Computed values

compound	space group	system	functional	result
WMoSi4	-	(100) film, about 8 Å thick ({001} on the underlying tetragonal axes)	DFT (PBE)	E_vac − EF 4.5 eV
InAuSb2	P3m1	Hg replacing Au (Hg_Au), 1 in 9	DFT (r2SCAN)	energy of substitution 0.0 eV